Computed values

According to SevenNet-l3i5 (machine-learned potential), Cs2La2ZnCdTe6 [Amm2] has a bulk modulus K of 14 GPa.
According to PBEsol, In5P3Sb2 [Imm2] has a bulk modulus K of 55 GPa.
According to PET-OMAD-S (machine-learned potential), Pt2CdZn [Pmmm] has a bulk modulus K of 168 GPa.
At the rVV10 level, WPtS3Se [Cm] shows a bulk modulus K of 44 GPa.
At the PBEsol level, Sc4S2TeSeH4 [C2/m] shows a bulk modulus K of 100 GPa.
According to PET-MAD-S 1.6 (machine-learned potential), HfRh2Zn [P4/mmm] has a bulk modulus K of 191 GPa.
At the HSE06 level, TaRh2Zn [Pmmm] shows a bulk modulus K of 208 GPa.
At the SevenNet-l3i5 (machine-learned potential) level, Ca6SiGeO2 [Fm-3m] shows a bulk modulus K of 70 GPa.